Simulation summary

Formula; Symmetry; Case; Functional; Mean outward shift of the defect site's first shell of neighbours [Å]; Largest shift of a host atom [Å]
UNa2F6; P-3, no. 147; neutral F vacancy (V_F) (12-fold site), 36-atom supercell; DFT-PBEsol; -0.145; 0.756